Calculated properties

Q: What does rev-vdW-DF2 give for the band of the antisymmetric Si-C stretch of CH3 bonded to Si (mixed with the symmetric Si-N stretch of NH bonded to two Si; the higher in wavenumber of 2 such; one mode per cell) at the reacting site after the step N-H* + SiMe3(NMe2) → N-SiMe3* + HNMe2 on α-cristobalite SiO2(101) with 4.9 NH2 per nm² (1.6 nm² cell) (remark: not checked against measurements; one of several forms of this termination; the product may have lower forms)?
A: The IR intensity per cell from the dynamic dipole normal to the surface is 0.0 km/mol.

Task: estimate the r2SCAN+rVV10 result for the band of the symmetric N-H stretch of NH2 bonded to Si (one mode per cell) at the reacting site after the step NH3(g) → NH2* + H* (at the two atoms of one dimer (bare Si and bare Si)) on clean Si(001)-2×1 (2.4 nm² cell) (remark: not checked against measurements; the product may have lower forms).
Answer: IR intensity per cell from the dynamic dipole normal to the surface 7.8 km/mol